Calculated properties

When Ag4Ta7NbF48 (P1) is calculated with r2SCAN+D4 (remark: the magnetic order is undecided), the highest magnetic moment on any atom is 0.63 μ_B and the saturation magnetic polarisation Js is 0.05 T.
When Bi6WO12 (R-3) is calculated with DD-r2SCANH with spin-orbit coupling, the calculated band gap is 3.2 eV.
We ran r2SCAN+rVV10 on a (100) slab of Sb(TeO3)Cl (Pnma) and found that its ionisation energy is 6.6 eV.
We ran DFT-r2SCAN on Ta4BS5 (C2/m) and found that its ΔHf is -1.2 eV/atom.